Sr2CeO4 (Pbam), (010) surface by r2SCAN -> γ_surf 0.97 J/m²
SnGe₂N₄ (R3̄m) by HSE06+D3 -> volume 11.4 Å^3/atom